* monoclinic CuNi2TeS5 (space group Cm): MACE-MPA-0 (machine-learned potential) (remark: doubtful: it includes the strain energy of another functional's geometry) formation enthalpy -0.09 eV atom⁻¹
* Pd8Au3 (space group C2/m), Li substituting for Au (next to 12 Pd), 1 in 9: r2SCAN D(E) averaged from about 0.4 eV below to about 0.4 eV above EF 1.282 states/eV per atom
* Cu2Al2Se2TeS (space group P1): MS0 electron band mass 0.20 m_0
* rhombohedral FeCrY2 (space group R3m), substitutional Ni on the Cr site, 1 of 7 replaced: MACE-MPA-0 (machine-learned potential) substitution energy -1.07 eV
* Nb3GaC (space group Cmcm), neutral Ga vacancy, 30-atom cell, from the pure elements: HSE06 (remark: doubtful: it includes the strain energy of another functional's geometry) formation energy E_f 3.45 eV
* CrPd14Te (space group P4/mmm), neutral Pd vacancy (site 5 of 5), 32-atom cell, from the pure elements: PBEsol formation energy E_f 1.26 eV
* CsRhSe2 (space group R3m), (11-20) surface, 7.8 Å film: LDA E_vac − E_CBM 2.75 eV
* orthorhombic MoWS3Se (space group Pmc21): r2SCAN+D3(BJ) calculated largest energy gap near the Fermi level 1.010 eV, calculated occupied-unoccupied gap 1.010 eV
* monoclinic NiTi2ZrSi4 (space group Pm), neutral Zr vacancy, 32-atom host supercell: r2SCAN average nearest-neighbor outward relaxation at the defect site -0.145 Å, max. displacement of host atoms 1.267 Å
* HgPF6Br (space group P1): rVV10 lowest optical-branch frequency at the BZ center (negative for an imaginary mode) 32.30 cm-1
* Ga2InAu4, film with its surfaces parallel to the (10-11) planes, approximately 11 Å thick, indexed in the ordered unit cell, with Si on the outermost Ga sites: HSE06 electron work function 4.54 eV
* tetragonal ZrScS(100) slab (space group P4/nmm), 3.6 Å thick layer: HSE06 (remark: doubtful) electron work function 3.20 eV